DFT results

bare TiN(100), Mo(CO)6 adsorbed on a full inhibitor layer of iodoethane (bound by EtI → C2H5* + I*; 1.7 per nm²), 1.78 nm² cell | r2SCAN+rVV10 (remark: its electronic state is in doubt) | shortest distance from the molecule's O to the surface's Ti 2.31 Å | Mo height of the precursor above the pristine layer's top heavy atom 1.4 Å | Bader net charge of the adsorbate -0.12 e